ωB97M-V//ωB97X-D3(BJ) gives gaseous MnCp(CO)2(PH3) (name: dicarbonyl(cyclopentadienyl)(phosphine)manganese) a positive-ion energy change on relaxing from the neutral's geometry of -0.41 eV.
ωB97M-V//ωB97X-D3(BJ) predicts that gaseous MnCp(CO)(PH3) (name: carbonyl(cyclopentadienyl)(phosphine)manganese) (remark: a ground state's spin is unsure) has a positive-ion energy change on relaxing from the neutral's geometry of -0.35 eV.
ωB97M-V//ωB97X-D3(BJ) gives gaseous La(OH)(OiPr)2 (name: hydroxodiisopropoxolanthanum) a positive-ion energy change on relaxing from the neutral's geometry of -0.87 eV and a ΔE for anion relaxation from the neutral equilibrium structure of -0.04 eV.
ωB97M-V//ωB97X-D3(BJ) predicts that gaseous Cr(CO)4(PMe3) (name: tetracarbonyl(trimethylphosphine)chromium) (remark: a ground state's spin is unsure) has a positive-ion energy change on relaxing from the neutral's geometry of -0.46 eV.
ωB97M-V//ωB97X-D3(BJ) predicts that gaseous MnCp(CO)2(N2) (name: dicarbonyl(cyclopentadienyl)(dinitrogen)manganese) has a positive-ion energy change on relaxing from the neutral's geometry of -0.36 eV.
ωB97M-V//ωB97X-D3(BJ) predicts that gaseous Sb(NCO)3 (name: tris(isocyanato)antimony) has a positive-ion energy change on relaxing from the neutral's geometry of -0.61 eV and a ΔE for anion relaxation from the neutral equilibrium structure of -1.51 eV.
ωB97M-V//ωB97X-D3(BJ) gives gaseous Fe(C6H6)(C4H6) (name: (benzene)(butadiene)iron) a positive-ion energy change on relaxing from the neutral's geometry of -0.55 eV.
ωB97M-V//ωB97X-D3(BJ) predicts that gaseous Y(NH2)(NEtMe)2 (name: amidobis(ethylmethylamido)yttrium) has a ΔE for cation relaxation from the neutral equilibrium structure to a rearranged structure of -0.62 eV.